First-principles data

HSE06 with spin-orbit coupling run on TlBiO2 (R3m) finished: HSE06 k-linear spin-splitting coefficient at the CBM = 1.43 eV Å, overall weight of one spin axis in the CB-edge spin texture with the HSE06 hybrid functional = 48 %, Eg^dir − Eg (HSE06+SOC) = 0.00 eV, HSE06-calculated overall uniaxial share of spin polarisation at the valence band edge = 48 %, valley splitting at the valence band maximum (HSE06) = 0.000 meV, HSE06 Rashba fraction of the CBM spin texture = 51 %
HSE06 with spin-orbit coupling run on Bi2Sb2C3H6Te5Cl2 (P1) finished: HSE06 k-linear spin-splitting coefficient at the CBM = 1.20 eV Å, overall weight of one spin axis in the CB-edge spin texture with the HSE06 hybrid functional = 51 %, Eg^dir − Eg (HSE06+SOC) = 0.02 eV, HSE06-calculated overall uniaxial share of spin polarisation at the valence band edge = 55 %, valley splitting at the valence band maximum (HSE06) = 0.000 meV, HSE06 Rashba fraction of the CBM spin texture = 99 %